## orthorhombic ZnSnP<sub>2</sub> in Aem2
HSE06 results
calculated energy band gap: 1.31 eV
experiment: ZnSnP2 (chalcopyrite, I-42d): band gap = 1.45 eV

## tetragonal InGa<sub>6</sub>P<sub>7</sub> in I-4m2, +1% biaxial strain in the (110) plane
r²SCAN results
effective mass of electrons: 0.32 mₑ

## rhombohedral Pb<sub>5</sub>SSe<sub>2</sub>Te<sub>2</sub> in R-3m, R-3m order with 14% unlike pairs
PBEsol results
formation energy: -0.47 eV atom⁻¹

## rhombohedral AlInS<sub>2</sub> in R-3m, on the lattice of ScInS2
PBEsol results
C44: 16.44 GPa
ν (Hill average): 0.295
polycrystalline longitudinal sound velocity: 4.277 km/s
S-wave velocity of the polycrystalline material: 2.307 km/s
Θ<sub>D</sub> (elastic): 275.3 K

## V2MoAl in P42/mmc, -0.5% uniaxial strain along [110]
MACE-MPA-0 (machine-learned potential) results
mean atomic volume: 14.4 Å³/atom

## trigonal ZrSeTe in P3m1, +1.2% biaxial strain in the (0001) plane
rev-vdW-DF2 results
DOS near E<sub>F</sub> (about ±0.2 eV): 0.256 states/eV per atom
energy relative to the unstrained structure: 2.600 meV/atom
mean biaxial stress (tension positive): 1.223 GPa

## CaFe3O4 in Pm-3m, spins up-up-down
HSEsol results
net magnetic moment μ: 0.50 μB/atom

## monoclinic BaCa<sub>5</sub>O<sub>6</sub> in C2/m
HSE06+BSE results
n<sub>BSE</sub>(589 nm): 2.008

## tetragonal Cr<sub>2</sub>Pt<sub>9</sub>Cu in P4/mmm
vdW-DF2 results
net magnetic moment μ: 0.39 μB/atom

## K2AuCuSe2 in C2/m, +1.5% biaxial strain in the (010) plane
PBEsol results
remark: doubtful
orientationally averaged effective hole mass (harmonic average): 0.384 mₑ

## Ni5Cu2Sn in I4/mmm
vdW-DF-cx results
DOS near E<sub>F</sub> (about ±0.2 eV): 0.948 states/eV per atom

## tetragonal TiNbV<sub>2</sub>Pd<sub>12</sub> in I4/mmm
r²SCAN results
DOS near E<sub>F</sub> (about ±0.4 eV): 0.474 states/eV per atom
largest single-site spin moment (m<sub>max</sub>): 1.890 Bohr magnetons

## orthorhombic Ta<sub>2</sub>Al<sub>3</sub> in Cmcm
PET-OMat-S (machine-learned potential) results
mean atomic volume: 16.5 Å³/atom

## hexagonal TiIn<sub>3</sub>C<sub>3</sub> in P6<sub>3</sub>/mmc
HSE06 results
remark: doubtful: a missing or small moment may come from starting with too little spin, or none
formation energy: 0.78 eV atom⁻¹

## tetragonal Ta<sub>2</sub>NbMo<sub>3</sub> in I4/mmm, -1.5% biaxial strain in the (001) plane
PBEsol results
DOS near E<sub>F</sub> (about ±0.4 eV): 0.687 states/eV per atom
energy relative to the unstrained structure: 11.10 meV/atom
mean biaxial stress (tension positive): -7.144 GPa

## tetragonal CdTiGa<sub>2</sub> in P4/mmm
TM results
formation energy: -0.32 eV atom⁻¹